Computed values

cleavage of the Si-O bond of Si(SiH3)3-OH, a cluster model of silicon, by H₂O in aqueous solution, 3 additional explicit water molecules, pure water, associative mechanism; ωB97M-V/SMD//B3LYP-D4 (remark: this method missed its lab check); Gibbs free energy of the reactant complex relative to the separated reactants at 25 °C: 13.1 kJ mol⁻¹; free energy of TS1 (Si–O formation with H transfer) relative to the isolated reactants at 25 °C: 100.8 kJ mol⁻¹; free energy of the adduct intermediate relative to the isolated reactants at 25 °C: 96.5 kJ mol⁻¹; ΔG(separated reactants → TS2) for Si–O bond cleavage with 2 transfers of H at 25 °C: 97.0 kJ mol⁻¹; Gibbs free energy of the product complex relative to the separated reactants at 25 °C: 13.6 kJ mol⁻¹
cubic C (space group Fd-3m), complex formed by an Al substitutional and a Mg substitutional, minimum-energy configuration at every charge state; DD-r2SCAN; minimum eigenvalue of the elastic dipole tensor P(q = +1), electron chemical potential at the VBM (positive for a defect that expands the host): 34.3 eV; elastic dipole P_mid (intermediate eigenvalue, positive for outward expansion of the crystal), charge +1, EF = VBM: 56.5 eV; highest principal component of the elastic dipole tensor, P_max (charge state +1, Fermi level at the valence band maximum, positive for expansion of the host): 56.5 eV
the gas-phase dissociative electron attachment e⁻ + YCl3(NMe3) → YCl3⁻ + NMe3; B2GP-PLYP-D3(BJ)//ωB97X-D3(BJ) (remark: not checked against measurements); thermochemical threshold Eth(0 K): 0.35 eV
cubic Mo (space group Im-3m), random distribution of Ru on the Mo sublattice, concentration of 3.0 per 100 host sites; r2SCAN on PBEsol geometries; DOS at EF: 0.63 states/(eV atom)
Cl/CoSi2(111) (Si-Co-Si trilayer termination) at 8.2 Cl nm⁻², from the clean surface, 1.10 nm² supercell; r2SCAN+rVV10; work function Φ: 5.92 eV; shift in work function (ΔΦ) caused by the surface modification: 0.59 eV
anatase (O2Ti), vanadium dopant on a Ti site, M_tot = 0 μ_B at q = +1, M_tot = 1 μ_B at q = 0; HISS (remark: such values missed their lab check); relaxation energy in charge state +1, from the equilibrium geometry of charge state 0: 1.02 eV; S (q = +1, from the q = 0 geometry): 19; energy of the effective phonon mode at charge +1, 1D configuration coordinate for the +1/0 transition: 46 meV; relaxation energy in charge state 0, from the equilibrium geometry of charge state +1: 1.28 eV; S (q = 0, from the q = +1 geometry): 25; energy of the effective phonon mode at charge 0, 1D configuration coordinate for the +1/0 transition: 46 meV
o-HfO2 (space group Pca21), W dopant on a Hf site, M_tot = 2 μ_B at q = -2, M_tot = 1 μ_B at q = -3; DD-r2SCAN (remark: one charge is never the lowest (negative U)); configuration coordinate displacement ΔQ for the -2/-3 transition: 7.56 amu^½ Å; maximum ionic displacement between the -2 and -3 charge states: 0.38 Å
complexation of aqueous Hf(OH)4(H2O)2 by C4H6O4 to form Hf(C4H4O4)(OH)2(H2O)2 plus 2 H2O, ligand, in any protonation state: succinate; LC-ωPBE-D3(BJ)/SMD//B3LYP-D4 with no outer waters (remark: not checked against measurements, and ωB97M-V/SMD's mean absolute error on binding constants is 9.3 log units); log10(Keq) at T = 25 °C: 8.5